{"formula": "hexagonal SiC (carborundum)", "sg": "P63mc, No. 186", "case": "oxygen replacing carbon at the silicon-core 90° Shockley partial basal dislocation, 4H polytype, Burgers vector 1/3⟨1-100⟩, line along ⟨11-20⟩, glide plane (0001), core structure: glide set, with the double-period reconstruction, one defect per 12.3 Å of line", "xc": "dielectric-dependent r²SCAN hybrid on r²SCAN geometries", "remark": "the same calculation in r2SCAN missed its lab check in Si", "defect–dislocation binding energy at midgap E_F, q = 0 at the core and q = +2 in the bulk, positive for attraction [eV]": 1.04}